First-principles data

DFT-r2SCAN gives the point defect Hf_Ga in corundum-type gallia (charge +1) an on-site force constant of Hf along the softest direction of 24.4 eV/Å², an intermediate principal value of the onsite force-constant tensor Φii of the hafnium atom of 29.0 eV/Å² and an on-site force constant of Hf along the stiffest direction of 29.0 eV/Å².
DFT-r2SCAN gives the point defect Hf_Ge in zinc blende Ge₀.₅Si₀.₅ (ordered model, neutral, Hf relaxed off the site) an on-site force constant of Hf along the softest direction of 4.8 eV/Å², an intermediate principal value of the onsite force-constant tensor Φii of the hafnium atom of 17.5 eV/Å² and an on-site force constant of Hf along the stiffest direction of 17.5 eV/Å².